DFT results

(110)-oriented Th surface (Fm-3m), film 8.8 angstroms in thickness by r²SCAN+SOC -> DOS within ~0.2 eV of E<sub>F</sub> 1.406 states/eV per atom
TiReFeCo (P4mm) by PBEsol -> DOS within ~0.2 eV of E<sub>F</sub> 1.245 states/eV per atom, ⟨v<sub>F</sub>⟩ 1.890 10⁵ m/s, spin polarisation of the electronic states near the Fermi level -27.86 %, maximum atom-resolved spin moment 1.513 Bohr magnetons